{"compound": "bare Si(100), with buckled dimers (p(2×2))", "system": "F atom (bonded to Ta; F-Ta 1.83 Å) of intact adsorbed TaF5, coverage 0.85 per nm²", "method": "r2SCAN ΔSCF on r2SCAN+rVV10 geometries", "remark": "not checked against measurements; partly dissociated, with a bond stretched by over 18%; less sure, as electrons probably drifted into a level that the hole pulls down", "core-level F 1s binding-energy shift (relative to F bonded to Ta in gaseous TaF5, 1.88 Å from its heavy neighbour) [eV]": -1.06, "final-state (screening) part of the F 1s shift (relative to F bonded to Ta in gaseous TaF5, 1.88 Å from its heavy neighbour) [eV]": -2.03}
{"compound": "monoclinic HfO2(-111) hydroxylated to 2.3 bridged and 2.3 terminal OH groups/nm²", "system": "F atom (bonded to Hf of the surface; accepting an H bond from O) of reacted HF (split into F (on Hf) and H (on O)), adsorbate coverage of 0.76 per nm²", "method": "PBEsol ΔSCF on r2SCAN+rVV10 geometries", "remark": "not checked against measurements; other products may be lower", "core-level F 1s binding-energy shift (relative to F bonded to H in gaseous HF) [eV]": -4.82}
{"compound": "α-cristobalite SiO2(101) surface with 4.9 single silanol groups per nm²", "system": "F atom (bonded to Si of the surface) of reacted ClF3 (split into ClF2HO (with OH from the slab, with no bond to the surface) and F (on Si)), adsorbate coverage of 0.61 per nm²", "method": "HSE06 ΔSCF on r2SCAN+rVV10 geometries", "remark": "not checked against measurements; other products may be lower", "core-level F 1s binding-energy shift (relative to F bonded to Cl in gaseous ClF3, the mean over its unlike such atoms) [eV]": -0.61}
{"compound": "adsorbate-free CoSi2(111) cut to expose an intact Si-Co-Si sandwich layer", "system": "F atom (bonded to Si of the surface) of reacted SiF4 (split into F3Si (on Co) and F (on Si)), adsorbate coverage of 0.91 per nm²", "method": "RPBE ΔSCF on r2SCAN+rVV10 geometries", "remark": "not checked against measurements; other products may be lower", "core-level F 1s binding-energy shift (relative to F bonded to Si in gaseous SiF4, after adding the adsorbate-free surface's work function) [eV]": -4.90}
{"compound": "O/TiN(111) (1 ML in bulk-continuation N sites, 1/3 of the O present as OH)", "system": "F atom (bonded to Hf) of intact adsorbed HfF4, adsorbate coverage of 1.08 per nm²", "method": "RPBE ΔSCF on r2SCAN+rVV10 geometries", "remark": "not checked against measurements; an idealized termination; the hole is probably overscreened in this small cell; a charge-transfer final state, so the main line may lie higher", "core-level F 1s binding-energy shift (relative to F bonded to Hf in gaseous HfF4, after adding the adsorbate-free surface's work function) [eV]": -3.80}
{"compound": "clean (110)-oriented RuAl surface", "system": "F atom (bonded to Ta, and to Ru of the surface; one of 2 alike) of intact adsorbed TaF5, adsorbate coverage of 1.00 per nm²", "method": "RPBE ΔSCF on r2SCAN+rVV10 geometries", "remark": "not checked against measurements", "core-level F 1s binding-energy shift (relative to F bonded to Ta in gaseous TaF5, 1.88 Å from its heavy neighbour, after adding the adsorbate-free surface's work function) [eV]": -3.46}
{"compound": "bare Mo(110)", "system": "F atom (bonded to 3 Mo of the surface) of reacted SiF4 (split into F3Si (on Mo) and F (on Mo)), coverage 0.89 per nm²", "method": "r2SCAN ΔSCF on r2SCAN+rVV10 geometries", "remark": "not checked against measurements; other products may be lower", "core-level F 1s binding-energy shift (relative to F bonded to Si in gaseous SiF4, after adding the adsorbate-free surface's work function) [eV]": -5.29, "initial-state part of the F 1s shift (relative to F bonded to Si in gaseous SiF4, after adding the adsorbate-free surface's work function) [eV]": -0.44, "final-state (screening) part of the F 1s shift (relative to F bonded to Si in gaseous SiF4, after adding the adsorbate-free surface's work function) [eV]": -4.85}
{"compound": "(0001) surface of β-Si3N4 with NH2 and NH coverages of 6.0 and 6.0 nm⁻²", "system": "F atom (in ClF, which has no bond to the surface; bonded to Cl; accepting an H bond from N) of reacted ClF3 (split into ClF2 (with no bond to the surface) and F (on N)), adsorbate coverage of 0.67 per nm²", "method": "HSE06 ΔSCF on r2SCAN+rVV10 geometries", "remark": "not checked against measurements; other products may be lower; less sure, as electrons probably drifted into a level that the hole pulls down", "core-level F 1s binding-energy shift (relative to F bonded to Cl in gaseous ClF3, the mean over its unlike such atoms) [eV]": -4.71}
{"compound": "clean α-Al2O3(0001) surface", "system": "F atom (bonded to Cl, and to Al of the surface) of intact adsorbed ClF3, adsorbate coverage of 0.73 per nm²", "method": "r2SCAN ΔSCF on r2SCAN+rVV10 geometries", "remark": "not checked against measurements; at best metastable, as a reacted form is lower; less sure, as electrons probably drifted into a level that the hole pulls down", "core-level F 1s binding-energy shift (relative to F bonded to Cl in gaseous ClF3, 1.71 Å from its heavy neighbour) [eV]": -1.02, "final-state (screening) part of the F 1s shift (relative to F bonded to Cl in gaseous ClF3, 1.71 Å from its heavy neighbour) [eV]": -1.61}
{"compound": "bare Ru(0001)", "system": "F atom (bonded to C, and to Ru of the surface) of intact adsorbed CH3F, coverage 0.99 per nm²", "method": "r2SCAN ΔSCF on r2SCAN+rVV10 geometries", "remark": "not checked against measurements", "core-level F 1s binding-energy shift (relative to F bonded to C in gaseous CH3F, after adding the adsorbate-free surface's work function) [eV]": -1.41, "initial-state part of the F 1s shift (relative to F bonded to C in gaseous CH3F, after adding the adsorbate-free surface's work function) [eV]": 1.81, "final-state (screening) part of the F 1s shift (relative to F bonded to C in gaseous CH3F, after adding the adsorbate-free surface's work function) [eV]": -3.22}
{"compound": "NiSi(010) (clean surface, Pnma indexing, b = shortest axis)", "system": "F atom (in F5Mo; bonded to Mo, and to Si of the surface; one of 2 alike) of reacted MoF6 (split into F4Mo (on Ni and Si) and 2 × F (on Si)), adsorbate coverage of 0.89 per nm²", "method": "RPBE ΔSCF on r2SCAN+rVV10 geometries", "remark": "not checked against measurements; the thin slab distorts; the surface is metastable, as it has a lower form; other products may be lower", "core-level F 1s binding-energy shift (relative to F bonded to Mo in gaseous MoF6, after adding the adsorbate-free surface's work function) [eV]": -3.33}
{"compound": "bare amorphous InGaZnO4", "system": "F atom (in ClF2; bonded to Cl) of reacted ClF3 (split into ClF2 (on In and O) and F (on Zn)), coverage 0.86 per nm²", "method": "HSE06 ΔSCF on r2SCAN+rVV10 geometries", "remark": "not checked against measurements; one small patch, and a learned potential made the glass; other products may be lower; less sure, as electrons probably drifted into a level that the hole pulls down", "core-level F 1s binding-energy shift (relative to F bonded to Cl in gaseous ClF3, the mean over its unlike such atoms) [eV]": -0.79}